Computed values

Crystal & Functional & Work function [eV] \\
\hline
full-Heusler LiIrGa2(1 1 1) surface & r²SCAN & 3.56 \\